Computed values

| Compound | Space group | Case | Method | Remark | Result |
|---|---|---|---|---|---|
| orthorhombic TaAgO₃ | - | hole transport | HSE06 + spin-orbit coupling | - | (S²σ/τ)_max at T = 300 K 26 ×10¹⁰ W/(m K² s); (S²σ/τ)_max at T = 600 K 35 ×10¹⁰ W/(m K² s); (S²σ/τ)_max at T = 900 K 34 ×10¹⁰ W/(m K² s) |
| wurtzite ZnTe | - | hole transport | HSE06 + spin-orbit coupling | - | largest ratio of power factor to scattering time at 300 K with a thermopower of at least 100 μV/K in magnitude 4.6 ×10¹⁰ W/(m K² s) |
| NiP₂Se₆ | C2 | hole transport | r2SCAN + spin-orbit coupling | The undoped crystal's own electrons and holes change the coefficient by 10 μV/K or more up to 10¹⁸ per cm³ at 300 K, up to 10²⁰ at 600 K and up to 10²¹ at 900 K, and the second set's often at heavier doping and lower temperature too. Those values, of which some even have their sign reversed, hang on the gap, and on giving electrons and holes the same relaxation time. r2SCAN usually makes a gap too narrow. HSE06 gives these bands a gap of 0.56 eV | (S²σ/τ)_max at T = 300 K 10 ×10¹⁰ W/(m K² s); (S²σ/τ)_max at T = 600 K 23 ×10¹⁰ W/(m K² s); (S²σ/τ)_max at T = 900 K 26 ×10¹⁰ W/(m K² s) |
| Sr2TiSnO6 | C2/m | electrons | r2SCAN + spin-orbit coupling | - | (S²σ/τ)_max at T = 300 K 22 ×10¹⁰ W/(m K² s); (S²σ/τ)_max at T = 600 K 29 ×10¹⁰ W/(m K² s); (S²σ/τ)_max at T = 900 K 28 ×10¹⁰ W/(m K² s) |
| AlZn₂AgSe₄ | I4̄2m | hole transport | r2SCAN + spin-orbit coupling | - | (S²σ/τ)_max at T = 300 K 11 ×10¹⁰ W/(m K² s); (S²σ/τ)_max at T = 600 K 30 ×10¹⁰ W/(m K² s); (S²σ/τ)_max at T = 900 K 43 ×10¹⁰ W/(m K² s) |
| BiSbF₈ | P2₁/m | hole transport | r2SCAN + spin-orbit coupling | The holes are so heavy that they may hop rather than move in bands, which the calculation assumes | (S²σ/τ)_max at T = 300 K 9.2 ×10¹⁰ W/(m K² s); (S²σ/τ)_max at T = 600 K 16 ×10¹⁰ W/(m K² s); (S²σ/τ)_max at T = 900 K 19 ×10¹⁰ W/(m K² s) |
| GaCd₂AgSe₄ | Pm | electron carriers | r2SCAN + spin-orbit coupling | The undoped crystal's own electrons and holes change the coefficient by 10 μV/K or more up to 10²⁰ per cm³ at 300 K, up to 10²⁰ at 600 K and up to 10²⁰ at 900 K, and the second set's often at heavier doping and lower temperature too. Those values, of which some even have their sign reversed, hang on the gap, and on giving electrons and holes the same relaxation time. r2SCAN usually makes a gap too narrow. HSE06 gives these bands a gap of 0.02 eV | (S²σ/τ)_max at T = 300 K 4.6 ×10¹⁰ W/(m K² s); (S²σ/τ)_max at T = 600 K 7.1 ×10¹⁰ W/(m K² s); (S²σ/τ)_max at T = 900 K 12 ×10¹⁰ W/(m K² s) |
| cubic antiperovskite BiSr₃N | - | hole transport | r2SCAN + spin-orbit coupling | The undoped crystal's own electrons and holes change the coefficient by 10 μV/K or more up to 10¹⁸ per cm³ at 600 K and up to 10¹⁹ at 900 K, and the second set's often at heavier doping and lower temperature too. Those values hang on the gap, and on giving electrons and holes the same relaxation time. r2SCAN usually makes a gap too narrow. HSE06 gives these bands a gap of 0.58 eV | (S²σ/τ)_max at T = 300 K 3.2 ×10¹⁰ W/(m K² s); (S²σ/τ)_max at T = 600 K 12 ×10¹⁰ W/(m K² s); (S²σ/τ)_max at T = 900 K 25 ×10¹⁰ W/(m K² s) |
| Ba₃As₂O₈ | R3̄m | hole transport | r2SCAN + spin-orbit coupling | - | (S²σ/τ)_max at T = 300 K 12 ×10¹⁰ W/(m K² s); (S²σ/τ)_max at T = 600 K 16 ×10¹⁰ W/(m K² s); (S²σ/τ)_max at T = 900 K 15 ×10¹⁰ W/(m K² s) |
| Ag5AuF6 | C2/m | electrons | r2SCAN + spin-orbit coupling | The undoped crystal's own electrons and holes change the coefficient by 10 μV/K or more up to 10¹⁸ per cm³ at 600 K and up to 10¹⁹ at 900 K, and the second set's often at heavier doping and lower temperature too. Those values hang on the gap, and on giving electrons and holes the same relaxation time. r2SCAN usually makes a gap too narrow. HSE06 gives these bands a gap of 1.76 eV | (S²σ/τ)_max at T = 300 K 6.0 ×10¹⁰ W/(m K² s); (S²σ/τ)_max at T = 600 K 16 ×10¹⁰ W/(m K² s); (S²σ/τ)_max at T = 900 K 27 ×10¹⁰ W/(m K² s) |
| Ga2GeO4 | Ama2 | electrons | HSE06 + spin-orbit coupling | - | (S²σ/τ)_max at T = 300 K 18 ×10¹⁰ W/(m K² s); (S²σ/τ)_max at T = 600 K 40 ×10¹⁰ W/(m K² s); (S²σ/τ)_max at T = 900 K 53 ×10¹⁰ W/(m K² s) |
| Ru₂As₃P | Pm | electron carriers | r2SCAN + spin-orbit coupling | The undoped crystal's own electrons and holes change the coefficient by 10 μV/K or more up to 10¹⁹ per cm³ at 600 K and up to 10²⁰ at 900 K, and the second set's often at heavier doping and lower temperature too. Those values, of which some even have their sign reversed, hang on the gap, and on giving electrons and holes the same relaxation time. r2SCAN usually makes a gap too narrow. HSE06 gives these bands a gap of 0.84 eV | (S²σ/τ)_max at T = 300 K 9.2 ×10¹⁰ W/(m K² s); (S²σ/τ)_max at T = 600 K 28 ×10¹⁰ W/(m K² s); (S²σ/τ)_max at T = 900 K 61 ×10¹⁰ W/(m K² s) |
| Li₃B₇O₁₂ | P1̄ | hole transport | r2SCAN + spin-orbit coupling | The holes are so heavy that they may hop rather than move in bands, which the calculation assumes | (S²σ/τ)_max at T = 300 K 5.6 ×10¹⁰ W/(m K² s); (S²σ/τ)_max at T = 600 K 5.0 ×10¹⁰ W/(m K² s); (S²σ/τ)_max at T = 900 K 5.2 ×10¹⁰ W/(m K² s) |
| Ga₆Sr₅O₁₄ | P2₁/c | electron carriers | r2SCAN + spin-orbit coupling | - | (S²σ/τ)_max at T = 300 K 2.5 ×10¹⁰ W/(m K² s); (S²σ/τ)_max at T = 600 K 7.0 ×10¹⁰ W/(m K² s); (S²σ/τ)_max at T = 900 K 13 ×10¹⁰ W/(m K² s) |
| AgInSe2 | R3m | holes | r2SCAN + spin-orbit coupling | The undoped crystal's own electrons and holes change the coefficient by 10 μV/K or more up to 10²⁰ per cm³ at 300 K, up to 10²¹ at 600 K and up to 10²¹ at 900 K, and the second set's often at heavier doping and lower temperature too. Those values, of which some even have their sign reversed, hang on the overlap, and on giving electrons and holes the same relaxation time. r2SCAN can close a real gap. HSE06 gives these bands no gap | (S²σ/τ)_max at T = 300 K 5.4 ×10¹⁰ W/(m K² s); (S²σ/τ)_max at T = 600 K 12 ×10¹⁰ W/(m K² s); (S²σ/τ)_max at T = 900 K 15 ×10¹⁰ W/(m K² s) |
| Cs2KRhF6 | Fm-3m | holes | r2SCAN + spin-orbit coupling | The holes are so heavy that they may hop rather than move in bands, which the calculation assumes | (S²σ/τ)_max at T = 300 K 0.49 ×10¹⁰ W/(m K² s); (S²σ/τ)_max at T = 600 K 0.37 ×10¹⁰ W/(m K² s); (S²σ/τ)_max at T = 900 K 0.44 ×10¹⁰ W/(m K² s) |